When C12H16N2OS in #2 is calculated with r2SCAN+rVV10 shifted to the HSE06 gap, the refractive index at 35° from [001] at a wavelength of 589 nm is 1.73, the n (λ = 589 nm, E at 40° to b) is 1.77 and the n (λ = 589 nm, E at 50° to b) is 1.85.

We ran r2SCAN shifted to the HSE06 gap + SOC on CsLiPbBr4 in #11 and found that its refractive index along the b axis at 589 nm is 2.00, its refractive index at 589 nm nearly normal to the bc plane is 2.05 and its refractive index at 6° from [001] at a wavelength of 589 nm is 2.12.